Calculated properties

According to r²SCAN molecular dynamics, the recoil ejection of Hf(OH) from the surface of amorphous HfO2 surface with 6.7 OH per square nanometre (kick along the outward normal to the group Hf(OH) as a whole, which has 5 Hf-O bonds to the surface and whose Hf lies 3.64 Å below the highest atom, 1.19 nm² cell at 0 K, one trajectory after a recoil of 21.96 eV) (remark: may be off, as the trajectory didn't conserve energy well; a learned potential made the glass) has a polar emission angle of HfO(OH)3 on clearing the surface of 12 °, an E∥ of HfO(OH)3 as it clears the surface of 0.15 eV, an E_kin (rot. + vib.) of the outgoing HfO(OH)3 as it escapes the surface of 2.55 eV, a kinetic energy Ek of the slab as the HfO(OH)3 comes free of the surface of 1.99 eV and a maximum atomic displacement in the slab as the HfO(OH)3 clears the surface of 1.30 Å. At the HSE06 on r²SCAN+rVV10 geometries level, Nb/N co-doped BaZrO3 perovskite (1 Nb replacing Zr and 1 N replacing O per 8 f.u.) (lowest arrangement found, stress-free, space group P4) (remark: not checked against measurements) shows a computed band gap of 3.81 eV. According to r²SCAN, a Zn atom (bonded to 5 O; to 4 O without the defect; 2.87 Å from the defect) at an O vacancy with one H 3.8 Å away (charge -1; as H on metal; the missing O was bonded to 1 Ga and 2 Zn; the metals nearest to the vacant site are In at 1.6 Å, In at 1.8 Å, Zn at 1.9 Å, Zn at 3.5 Å and In at 3.6 Å) in In-Ga-Zn oxide (amorphous, 5:1:3 metal atomic ratio) (remark: not checked against measurements; a learned potential made the glass; it may ionize in a larger cell; metals trap two of the electrons, and in HSE06 such forms are almost never as stable as charge +1; without the cell's charged background, about 0.2 eV higher per unit of positive charge; with the core hole its sign may differ) has an initial-state ΔBE(Zn 1s) vs. the Zn mean in the defect-free film of -0.43 eV and an initial-state contribution to the Zn 1s binding energy shift, referenced to the same atom with no defect present of -0.41 eV. According to PW6B95-D3(BJ)//ωB97X-D3(BJ), the reaction Rh(CH2CHCH2)3(g) + Si2Cl6(g) → Rh(CH2CHCH2)2(SiCl3)(g) + SiCl3CH2CHCH2(g) (remark: not checked against measurements; part of the path wasn't followed, so the barrier may be higher) has an enthalpy of the singlet transition state relative to the separated reactants at 298 K of 103.7 kJ/mol. According to optB86b-vdW on r²SCAN geometries, Ir diffusion by exchange with a vacancy in hexagonal tantalum nitride (#187) (on Ta's site, paired with a vacancy of Ta) (remark: not checked against measurements; may not be converged with the cell's size) has a solute–vacancy binding energy (positive = attractive) of 1.79 eV. At the r²SCAN level, an O atom (bonded to 3 In and 1 Zn; 3.16 Å from the defect) at an O vacancy (charge +2; the missing O was bonded to 2 In, 1 Ga and 1 Zn; nearest metals In at 2.3 Å, Zn at 2.5 Å, Ga at 2.8 Å, In at 2.8 Å and Ga at 3.0 Å) in In-Ga-Zn oxide (amorphous, 1:1:2 metal atomic ratio) (remark: not checked against measurements; a learned potential made the glass; without the cell's charged background, about 0.2 eV higher per unit of positive charge; with the core hole its sign may differ) shows an initial-state ΔBE(O 1s) vs. the O mean in the defect-free film of 0.12 eV and an initial-state contribution to the O 1s binding energy shift, referenced to the same atom with no defect present of 0.35 eV. According to binary-encounter-Bethe (BEB) theory on G0W0 levels//ωB97X-D3(BJ), gaseous ZnMe(OSiMe3) (name: methyl(trimethylsiloxo)zinc) (remark: not checked against measurements) has a total electron-impact ionization cross section Q_ion(70 eV) of 20.5 Å², a total electron-impact ionization cross section Q_ion(100 eV) of 20.2 Å², a total electron-impact ionization cross section Q_ion(200 eV) of 16.5 Å², a total electron-impact ionization cross section Q_ion(500 eV) of 10.1 Å² and a total electron-impact ionization cross section Q_ion(1000 eV) of 6.24 Å². At the optB88-vdW//rev-vdW-DF2 level, the reaction HfCp2NCl* → HfCp2N* + Cl* on Hf/N-terminated HfN(100) (remark: this method puts whole depositions too far uphill; an adsorbate's ring lies on the surface, and has nearly left its metal) shows an energy of reaction with all species adsorbed separately of -0.46 eV.